First-principles data

Crystal, System, Functional, Wiberg bond order between the central In and the leaving N, IAO charge on the central In atom [e], net atomic charge of the leaving N from IAO population analysis [e], Wiberg bond index (WBI) for the incipient In–O bond
"2nd TS of In-N scission in InN wet etching (etchant H₃PO₄, water solvent, cluster model InCl₂(H₂O)-NHIn(OH)₂(H₂O))", "3 further explicit waters, etchant at 1 mol/L, a path on which the metal first binds the new group; at this point: In-O forms", ωB97M-V/SMD//B3LYP-D4, 0.44, 1.29, -0.99, 0.08